Within rev-vdW-DF2, the elementary step SiI3OCH(CH3)2* → SiI2OCH(CH3)2* + I* over the silicon-terminated (021) facet of C49-phase TiSi2 (axis convention a < c < b) is found to have a Si-I distance in the transition state (breaking bond) of 2.80 Å, a magnitude of the transition state's imaginary frequency (rigid slab) of 14 cm-1, a net Bader charge on the adsorbate in the transition state of -0.34 e and a zero-point correction to the forward barrier of -0.01 eV.